Calculated properties

crystal & system & theory & remark & solute trapping energy at the most stable trap site relative to an interstitial site in bulk Rh, negative if trapped [eV] \\
\hline
H solute atom at the Σ3 (112) symmetric tilt grain boundary about [1$\bar{1}$0] in fcc Rh & one impurity atom per 0.71 nm² & r²SCAN & this method missed its lab check & -0.29 \\